Calculated properties

Calculations on a Sn-on-Ge substitution (site 3 of 6) in CGe6Si3 (Cm, No. 8) (1-in-18 replacement) with DFT (PBEsol) (remark: doubtful: it relaxed to a cell whose proportions differ from the given one's by over 8%) yield a density of states within about 0.4 eV of the Fermi level of 0.083 states/eV per atom.
With DFT (r2SCAN), we obtain for a neutral Co antisite on the Ta site (site 2 of 2) in ordered Ta0.75Nb0.25Co3 (P-6m2, No. 187) (supercell size: 48 atoms) a density of states within about 0.4 eV of the Fermi level of 0.833 states/eV per atom, a spin polarisation near the Fermi level of -56.32 % and a largest spin moment on one atom of 1.943 μB.
Calculations on a neutral native Nb interstitial in C4HfNb5 (P-1, No. 2) (supercell size: 30 atoms) with r²SCAN+SOC yield a density of states within about 0.4 eV of the Fermi level of 0.398 states/eV per atom.
Calculations on a neutral C monovacancy (next to 6 Hf) in CHfNbSn (P-3m1, No. 164) (supercell size: 32 atoms) with DFT (r2SCAN) yield a density of states within about 0.4 eV of the Fermi level of 0.430 states/eV per atom.
With DFT-LDA, we obtain for V2PdAuS4 (P-3m1) a density of states within about 0.4 eV of the Fermi level of 0.439 states/eV per atom.
With DFT (r2SCAN), we obtain for Fe3Pt (P63/mmc, No. 194) a density of states within about 0.4 eV of the Fermi level of 0.791 states/eV per atom, a spin polarisation near the Fermi level of -65.39 % and a largest spin moment on one atom of 3.075 μB. When Fe3Pt (Cu3Au type, Pm-3m) is measured, the ordered moment is 2.7 μB (for Fe, 4.2 K, atomically ordered).
With mBEEF, we obtain for AlMgPt6 (P4/mmm, No. 123) a density of states within about 0.4 eV of the Fermi level of 0.629 states/eV per atom.
Calculations on a Hg-on-Zn substitution in CuPtSrZn (R3m, No. 160) (1-in-8 replacement) with DFT (PBEsol) (remark: doubtful) yield a density of states within about 0.4 eV of the Fermi level of 0.377 states/eV per atom.
With AM05, we obtain for AlBGa4N4Sb2 (Cm, No. 8) a density of states within about 0.4 eV of the Fermi level of 0.167 states/eV per atom.
With DFT (r2SCAN), we obtain for Pb substituting for Ge in V5BGe3 (P63/mcm) (8.33% Pb) a density of states within about 0.4 eV of the Fermi level of 0.717 states/eV per atom.
With DFT (r2SCAN), we obtain for a Sn-on-Pb substitution in NbO6Pb2Ti (P4/mmm, No. 123) (1-in-8 replacement) a density of states within about 0.4 eV of the Fermi level of 0.272 states/eV per atom.
With BEEF-vdW, we obtain for a W-on-Nb substitution in InNb3 (Pm-3n, No. 223) (1-in-24 replacement) a density of states within about 0.4 eV of the Fermi level of 1.306 states/eV per atom.
With DFT (r2SCAN), we obtain for a neutral vanadium monovacancy in Rh7V (Fm-3m, No. 225) (supercell size: 32 atoms) a density of states within about 0.4 eV of the Fermi level of 1.034 states/eV per atom.
With AM05, we obtain for CIn2La6O (Fm-3m, No. 225) a density of states within about 0.4 eV of the Fermi level of 0.606 states/eV per atom.
Calculations on a neutral Fe monovacancy (site 1 of 3) in Fe4MnNi4Pt3 (Pmmm, No. 47) (supercell size: 48 atoms) with DFT (PBEsol) yield a density of states within about 0.4 eV of the Fermi level of 0.948 states/eV per atom, a spin polarisation near the Fermi level of -27.99 %, a net spin moment of the cell of 69.95 μB and a largest spin moment on one atom of 3.393 μB.
With DFT (r2SCAN), we obtain for an Al-on-Ga substitution (7-fold site) in Ba4Ga2O (P21/m, No. 11) (1-in-8 replacement) a density of states within about 0.4 eV of the Fermi level of 0.711 states/eV per atom.
With HSE12s, we obtain for Au3BiSr2 (Fmmm, No. 69) a density of states within about 0.4 eV of the Fermi level of 0.252 states/eV per atom.
Calculations on Co2CuSi2 (P4/mbm, No. 127) with DFT (PBEsol) yield a density of states within about 0.4 eV of the Fermi level of 0.341 states/eV per atom.
With hybrid DFT (HSE06), we obtain for Ba2O6TaZr (Fm-3m, No. 225) a density of states within about 0.4 eV of the Fermi level of 0.177 states/eV per atom, a shear modulus (Hill average) of 94.02 GPa, a Young's modulus (Hill average) of 240.0 GPa, a highest zone-centre vibration of the computed cell of 765.8 cm⁻¹, an energy of mixing from BaTaO3 and BaZrO3 in the Pm-3m structure of 1.431 meV/atom and a Poisson's ratio (Hill average) of 0.276.
With DFT (r2SCAN), we obtain for a neutral Hf monovacancy (14-fold site) in Hf2OZr2 (P4/mmm, No. 123) (supercell size: 40 atoms) a density of states within about 0.4 eV of the Fermi level of 0.773 states/eV per atom.
Calculations on ScPt3Ga3 (R-3) with optPBE-vdW yield a density of states within about 0.4 eV of the Fermi level of 0.294 states/eV per atom.
Calculations on a neutral Mg antisite on the Al site (4-fold site) in Al2BaMgSi (Imm2, No. 44) (supercell size: 25 atoms) with HISS yield a density of states within about 0.4 eV of the Fermi level of 0.209 states/eV per atom.
With MVS, we obtain for Fe3Ir (P4/mmm, No. 123) a density of states within about 0.4 eV of the Fermi level of 0.416 states/eV per atom, a spin polarisation near the Fermi level of -41.07 % and a largest spin moment on one atom of 3.041 μB.
With r²SCAN+SOC, we obtain for RuSn8 (P-62m, No. 189) a density of states within about 0.4 eV of the Fermi level of 0.533 states/eV per atom.
With r²SCAN+SOC, we obtain for a S-on-O substitution (3-fold site) in BiO12Y6 (R-3, No. 148) (doped with 8.33% sulfur) a density of states within about 0.4 eV of the Fermi level of 0.451 states/eV per atom.
With DFT (PBEsol), we obtain for Cd substituting for Au in AuAg (P-6m2) (8.33% Cd) a density of states within about 0.4 eV of the Fermi level of 0.245 states/eV per atom.
With hybrid DFT (HSE06), we obtain for a Pb-on-In substitution in Ni3Sn-type InTi3 (1-in-6 replacement) a density of states within about 0.4 eV of the Fermi level of 0.610 states/eV per atom.
With DFT (PBEsol), we obtain for a neutral Sb monovacancy in Mn2Pd5Sb (Pbam, No. 55) (supercell size: 32 atoms) a density of states within about 0.4 eV of the Fermi level of 0.357 states/eV per atom, a net spin moment of the cell of 0.000 μB and a largest spin moment on one atom of 4.087 μB.
Calculations on AlMo5PtTi (Pmm2, No. 25) with hybrid DFT (HSE06) (remark: doubtful: the average over energy may be far from the value at the Fermi level itself, and can even change the other way) yield a density of states within about 0.4 eV of the Fermi level of 0.719 states/eV per atom.
Calculations on PtTe2 (C2/m) with optB88-vdW yield a density of states within about 0.4 eV of the Fermi level of 0.316 states/eV per atom.
With r²SCAN+SOC, we obtain for a Ca-on-Mg substitution (14-fold site) in Ag4AlMg3 (I4/mmm, No. 139) (1-in-15 replacement) a density of states within about 0.4 eV of the Fermi level of 0.241 states/eV per atom.
With MS-PBEl, we obtain for a neutral Pd monovacancy (site 2 of 4) in Pd9TiY2 (P4/mmm, No. 123) (supercell size: 24 atoms) a density of states within about 0.4 eV of the Fermi level of 0.495 states/eV per atom.